Computed values

RbCuWO4 (space group I-4), -1.5% biaxial strain parallel to (001); HSE; relative change in the (001) interplanar spacing: 1.755 %
alpha-cristobalite germanium dioxide (space group P41212); WC; hole effective mass (harmonic mean over directions): 2.709 m_e
InGa3Al3Sb7 (space group R3m); GGA-PBEsol (remark: doubtful: the gap is so narrow that the bands may be crossed or inverted); theoretical minimum vertical band gap: 0.039 eV
Mg8Pt4Pd2ZnCu (space group P2/m); GGA-PBEsol; N(E) within ~0.4 eV of E_F: 0.344 states/eV per atom